{"formula": "α-NbO2(130) surface", "sg": "I4_1/a, tetragonal", "xc": "r2SCAN", "surface energy [J/m²]": 1.2}
{"formula": "Ca12Se3F20", "sg": "C2/m, monoclinic", "xc": "r2SCAN", "bulk modulus [GPa]": 79}
{"formula": "LiAl3Sb2Te2", "sg": "P-4m2, tetragonal", "xc": "r2SCAN+rVV10", "net magnetic moment [μB per atom]": 0.0}
{"formula": "MgCu4As2", "sg": "R-3m", "xc": "r2SCAN", "formation energy [eV per atom]": -0.1}
{"formula": "Sr5V3O13", "sg": "P-3, trigonal", "xc": "r2SCAN", "volume [Å³ per atom]": 15}
{"formula": "Zr2Si", "sg": "I4/mcm, tetragonal", "case": "spin-orbit: if heavy", "xc": "phonons alone in r2SCAN, at 300 K", "phonon-limited resistivity at 300 K in r2SCAN, with any correction for spin-orbit coupling [μΩ cm]": 20.45, "mean free path of electrons at 300 K in r2SCAN, with any correction for spin-orbit coupling [nm]": 9.9}
{"formula": "Cs2SnCl4", "sg": "I4/mmm, tetragonal", "xc": "r2SCAN+rVV10", "formation energy [eV per atom]": -1.9}
{"formula": "Ga11Ti2V11O48", "sg": "P1", "xc": "r2SCAN", "shear modulus [GPa]": 76, "Young's modulus [GPa]": 199}
{"formula": "MgIn2SnP4", "sg": "I-42m", "xc": "r2SCAN+rVV10", "bulk modulus [GPa]": 67}
{"formula": "MnFe2TiO6", "sg": "Pna2_1, orthorhombic", "xc": "r2SCAN+U with independent particles and r2SCAN+U's gap", "spread of the onset of absorption between polarisations [eV]": 0.02, "electronic permittivity by independent particles": 5.68, "absorption coefficient at 589 nm [per μm]": 2.37, "limiting solar efficiency of a film 30 nm thick [%]": 9.8}
{"formula": "ZnSb2", "sg": "P21/c", "case": "temperature: 600, bands: hse06, doping: 19", "xc": "Boltzmann transport at a constant relaxation time (r2SCAN's bands fitted to HSE06's, with spin-orbit coupling)", "Seebeck coefficient with 10¹⁹ electrons per cm³ at 600 K from the bands alone [μV/K]": -354, "conductivity mass with 10¹⁹ electrons per cm³ at 600 K [mₑ]": 0.34, "complexity factor with 10¹⁹ electrons per cm³ at 600 K": 3.5, "peak power factor with electrons at 600 K for 10 fs [μW/(cm K²)]": 28.9, "peak power factor with electrons at 600 K for 10 fs along the best axis [μW/(cm K²)]": 76.2, "ratio of the best axis's peak power factor with electrons at 600 K to the worst axis's at that doping": 16.5}
{"formula": "MgMoF6", "sg": "R-3", "case": "bands: r2scan", "xc": "constrained RPA (on r2SCAN's bands without spin)", "repulsion U in the frontier d bands by constrained RPA [eV]": 5.9, "Hund's coupling J in the frontier d bands by constrained RPA [eV]": 0.39, "ratio U/W of the frontier d bands by constrained RPA": 30.86, "ratio of the cost of moving an electron between two ions to its orbitals' spread by hopping": 29.87}
{"formula": "Tb7P2S6", "sg": "Fm-3m", "xc": "r2SCAN", "shear modulus [GPa]": 57, "Young's modulus [GPa]": 139}
{"formula": "CsI2Cl5(1-12) surface", "sg": "P-1, triclinic", "xc": "r2SCAN+rVV10", "surface energy [J/m²]": 0.2}
{"formula": "Cs2KTlZr2Te6", "sg": "P2_1, monoclinic", "case": "temperature: 300", "xc": "Boltzmann equation in PET-MAD, on a structure that the potential relaxed and DFT didn't", "mean width of the phonons, as a share of their frequency, at 300 K by the Boltzmann equation in a learned potential [%]": 10.70}
{"formula": "LiBe2GaSe4", "sg": "I-4", "xc": "DD-RSH-CAM with spin-orbit coupling", "computed excess of the least direct gap over the band gap by DD-RSH-CAM [eV]": 0.00}